[MACE-MPA-0 (machine-learned potential)] TaCrPt6 [P-6m2]: Hill shear modulus = 84.09 GPa, polycrystalline Young's modulus (Hill) = 226.3 GPa, elastic modulus C11 = 409.1 GPa, elastic modulus C12 = 197.6 GPa, elastic modulus C13 = 161.8 GPa, elastic modulus C33 = 353.3 GPa
[MACE-MPA-0 (machine-learned potential)] PtAg4In [P-6m2]: Hill shear modulus = 16.98 GPa, polycrystalline Young's modulus (Hill) = 47.97 GPa, elastic modulus C11 = 137.6 GPa, elastic modulus C12 = 98.47 GPa, elastic modulus C13 = 46.54 GPa, elastic modulus C33 = 165.9 GPa